Cs2SeI6 (Fm-3m) by r2SCAN (remark: doubtful) => hole mass (harmonic mean over directions) 0.868 m_e
LuScCu2O2Se2 (P4mm) by LDA+U (remark: doubtful) => hole mass (harmonic mean over directions) 0.452 m_e
magnesium metasilicate post-perovskite (Cmcm) by WC (remark: doubtful) => hole mass (harmonic mean over directions) 1.232 m_e
magnesium germanium diphosphide (I-42d) by PBEsol => hole mass (harmonic mean over directions) 0.272 m_e, median energy of the optical transitions 4.103 eV